Simulation summary

When the reaction Mg(OiPr)* + F* + iPrOH(g) → Mg(OiPr)2* + HF(g) at a top Mg atom (originally bonded to 5 F) on (110) surface of MgF$_2$ (1.58 nm² supercell) is calculated with RPBE//r2SCAN+rVV10 (remark: not checked against measurements; a state may be metastable), the reaction energy for uptake of the ligand is 1.91 eV.

When the reaction In* + CH3SH(g) → In(SCH3)* + H* (on O) at a top In atom (originally bonded to 5 O) on clean bixbyite In$_2$O$_3$(111) (1.78 nm² supercell) is calculated with RPBE//r2SCAN+rVV10 (remark: not checked against measurements; a state may be metastable), the reaction energy for uptake of the ligand is -0.68 eV.

We ran rev-vdW-DF2//r2SCAN+rVV10 on the reaction Sc(NH3)* + NH3(g) → Sc(NH3)2* at a top Sc atom (originally bonded to 6 F) on ScF$_3$ (100) facet at its site of sixfold coordination (1.62 nm² supercell) (remark: not checked against measurements; a state may be metastable) and found that its reaction energy for uptake of the ligand is -0.38 eV.

We ran rev-vdW-DF2//r2SCAN+rVV10 on the reaction Sn* + F* + SiBr4(g) → SnBr* + SiFBr3(g) at a top Sn atom (originally bonded to 6 F) on (001) surface of SnF$_4$ (1.65 nm² supercell) (remark: not checked against measurements) and found that its reaction energy for uptake of the ligand is -1.01 eV.